compound & case & method & remark & result \\
\hline
amorphous Ta$_{2}$O$_{5}$ with 4.7 OH/nm² & reaction O-H* + Hf(NMe2)4 → O-Hf(NMe2)3* + HNMe2 (Hf(NMe2)4 = tetrakis(dimethylamido)hafnium) at a full inhibitor layer of trimethoxy(propyl)silane (bound by Si(nPr)(OMe)3 + H* → SiC5H13O2* + CH4O; 1.6 per nm²), less one molecule per cell,, in-plane cell area 1.27 nm² & r2SCAN+rVV10 & not checked against measurements; one patch of a glass that a learned potential made; the slab has a lower form & reaction energy with the products still adsorbed, referenced to the separated reactants -2.79 eV; reaction energy including product desorption, relative to the separated reactants -1.80 eV \\
the Si vacancy on Si/Zr-terminated CrB-type ZrSi(111) & ideal cut, lowest-energy termination & RPBE + transition-state theory with r2SCAN vibrations & the same calculation in r2SCAN missed its lab check on pure metals' adatoms & log10 of the defect diffusion coefficient in cm²/s at 300 °C perpendicular to [1-10] -27.5; base-10 logarithm of the surface mass-transport coefficient δD in cm³ s⁻¹ across [1-10] at 100 °C, stoichiometric material -77.4; base-10 logarithm of the surface mass-transport coefficient δD in cm³ s⁻¹ across [1-10] at 300 °C, stoichiometric material -53.3; base-10 logarithm of the surface mass-transport coefficient δD in cm³ s⁻¹ across [1-10] at 400 °C, stoichiometric material -46.6 \\